rev-vdW-DF2//r²SCAN+rVV10 predicts that MoCl5 adsorbed on a full inhibitor layer of acetylacetone (enol) (bound by Hacac + OH* → C5H7O2* + H2O; 3.1 per nm²), less one molecule per cell, on a-Ta2O5 slab with 4.7 surface OH per nm² (1.27 nm² cell) (remark: not checked against measurements; one patch of a glass that a learned potential made; the slab has a lower form) has a molecular adsorption energy (negative if bound) of -1.24 eV.
LAK on r²SCAN geometries gives SiGe (F-43m) with Bi on 1.56% of the Si sites (3.7×10²⁰ cm⁻³) (ordered alloy, periodic array of neutral dopants, at the undoped r2SCAN lattice, no spin-orbit coupling) (remark: not checked against measurements) a spectral weight kept by the unfolded band (at the Fermi surface) of 63 %, a share of the band on Bi (at the Fermi surface) of 9.0 % and a share of the band on the replaced atom before doping (at the Fermi surface) of 0.7 %.
rev-vdW-DF2 gives solid FeRu2(CO)12 (molecular crystal, space group Aea2, 4 formula units per primitive cell) a mean Fe-C bond length of 1.785 Å, a mean Ru-C bond length of 1.933 Å, a mean Fe-Ru bond length of 2.772 Å, a mean Ru-Ru bond length of 2.835 Å, a shortest intermolecular O-C contact of 3.12 Å and a shortest intermolecular C-C contact of 3.52 Å.
r²SCAN ΔSCF on r²SCAN+rVV10 geometries gives a surface Ni atom (bonded to 6 Al and 4 Ni, and to Mo of the adsorbate; 0.3 Å below the adsorbate-free surface's top heavy atom) beside intact adsorbed MoO2Cl2 on bare (110) face of NiAl (coverage 1.08 per nm²) (remark: its lab check passed, but had no case like this) a core-level Ni 2p3/2 binding energy (from the Fermi level, calibrated to one measured line) of 853.46 eV, a core-level Ni 2p3/2 binding-energy shift (relative to the substrate's own line) of 0.59 eV, an initial-state part of the Ni 2p3/2 shift (relative to the substrate's own line) of 0.68 eV and a final-state (screening) part of the Ni 2p3/2 shift (relative to the substrate's own line) of -0.09 eV.
HSE06 on r²SCAN geometries predicts that cubic In2O3 (space group Ia-3) in which F replaces 2.08% of the O atoms (9.5×10²⁰ cm⁻³) (periodic array of neutral dopants, at the undoped r2SCAN lattice, no spin-orbit coupling) (remark: not checked against measurements) has a dopant scattering potential for electrons (rms matrix element times cell volume, between states 0.62 Å⁻¹ apart and 1.21 eV from the band edge) of 29 eV Å³.
rev-vdW-DF2 gives Ti(N(CH3)2)2Cp adsorbed on Al-terminated γ-TiAl(110) a longest C-C bond length within the adsorbate of 1.42 Å.
transition-state theory on rev-vdW-DF2//r²SCAN+rVV10 predicts that tetrakis(ethylmethylamido)hafnium adsorbed on bare (100) face of TiN (1.16 nm² cell) (remark: not checked against measurements; crowded by its periodic images) has a Arrhenius activation energy of molecular desorption (250 °C) of 2.22 eV, a log10 of the rate constant of molecular desorption in s⁻¹ (150 °C) of -1.8, a log10 of the rate constant of molecular desorption in s⁻¹ (250 °C) of 3.3, a log10 of the rate constant of molecular desorption in s⁻¹ (350 °C) of 6.7 and a log10 of the rate constant of molecular desorption in s⁻¹ (450 °C) of 9.1.
r²SCAN+rVV10 predicts that a short-circuited SrRuO3/BaTiO3/SrRuO3 (001) capacitor with a tetragonal P4mm film and SrO-terminated electrodes (17 cation planes thick, ending in TiO2, cubic perovskite SrRuO3 strained to fit the film, abrupt single-domain model, with Zr in place of all the outermost cations at its top interface) (remark: not checked against measurements; a band edge is near the Fermi level in r2SCAN+rVV10, so carriers may spill into the film; such voltages were far off in lab checks, mostly with the wrong sign) has a built-in voltage (top electron barrier minus bottom, at zero displacement field) of 0.06 V.
TASK predicts that N-decorated O vacancy near the interface of amorphous Al2O3 on amorphous InGa3Zn2O8 (0.8 Å into the amorphous InGa3Zn2O8 from interface 2) (remark: one site in one model; the same calculation in HSE06 missed its lab check) has a transition level above valence band of amorphous InGa3Zn2O8 (+1/-1) of 1.34 eV.
rev-vdW-DF2 gives the reaction Ru(CH3CH)Cp(CO)2* → RuCp(CO)2* + CH3CH* on Ru(10-11) (remark: this method missed its lab check; the barrier may be far too high, as the path may not begin at the reactant's lowest pose) an activation barrier from the adsorbed reactant of 0.63 eV.
r2SCAN meta-GGA predicts that an O atom (bonded to 2 In and 1 Ga; to 3 In and 1 Ga without the defect; 2.85 Å from the defect) at an O vacancy (charge 0; the missing O was bonded to 2 In and 1 Ga; nearest metals Ga at 1.6 Å, In at 2.0 Å, In at 2.2 Å, Ga at 3.0 Å and In at 3.5 Å) in non-crystalline In-Ga oxide of metal composition In:Ga = 3:1 (remark: not checked against measurements; a learned potential made the glass; with the core hole its sign may differ) has an initial-state O 1s binding-energy shift (relative to its element's mean in the defect-free film) of 0.15 eV and an initial-state O 1s binding-energy shift (relative to the same atom without the defect) of 0.10 eV.
PBE0-D3(BJ)//ωB97X-D3(BJ) predicts that the protonolysis reaction In(CH3)3(g) + HI(g) → In(CH3)2I(g) + CH4(g) (remark: the same calculation in ωB97M-V missed its lab check on activation energies) has an activation enthalpy at 298 K (from separated reactants, singlet path) of -4.0 kJ/mol.
r²SCAN+rVV10 predicts that fluorinated wurtzite ZnO(0001), with 5.6 bridging F per nm², after replacing 0.9 O per nm² by 2 F each (1.08 nm² cell) (remark: a rebuilt layer, which a real surface needn't reach; the polar slab has an unscreened field) has a highest occupied level of the slab's upper half (relative to vacuum) of -7.00 eV and a lowest unoccupied level of the slab's upper half (relative to vacuum) of -5.36 eV.
rev-vdW-DF2//r²SCAN+rVV10 gives MoO2Br2 adsorbed on a full inhibitor layer of (dimethylamino)trimethylsilane (bound by SiMe3(NMe2) → SiC5H14N* + ½ H2; 2.0 per nm²) on bare Mo(110) (1.54 nm² cell) (remark: not checked against measurements; the inhibitors move aside, over an unknown barrier) a molecular adsorption energy (negative if bound) of -4.40 eV.
HSE06 hybrid DFT predicts that O on C's site next to P on C's site in 4H-SiC in P63mc (in its lowest form at each charge) (remark: not checked against measurements) has a lowest principal value of the elastic dipole (positive if it expands the crystal) (charge +1, Fermi level at the valence band top) of 6.3 eV, a middle principal value of the elastic dipole (positive if it expands the crystal) (charge +1, Fermi level at the valence band top) of 16.6 eV and a highest principal value of the elastic dipole (positive if it expands the crystal) (charge +1, Fermi level at the valence band top) of 33.5 eV.
r2SCAN meta-GGA gives Bi impurity at the Σ5 (210)[001] symmetric tilt grain boundary in face-centered cubic Cu (most stable site, one solute atom per 0.86 nm²) a shortest Bi-Cu distance from the solute of 2.74 Å, a Bader charge of the Bi solute of 0.17 e and a Voronoi volume of the Bi solute of 15.4 Å³.